compound & case & theory & average Z*$_{Born}$(Tb) [e] & average Z*$_{Born}$(Hf) [e] & average Z*$_{Born}$(O) [e] \\
\hline
monoclinic P21/c HfO$_{2}$ with 6.25% cation-site Tb doping and 1.56% of O sites vacant for charge compensation & zero pressure, one Hf$_{30}$Tb$_{2}$O$_{63}$ SQS & r²SCAN+rVV10 & 3.92 & 5.10 & -2.56 \\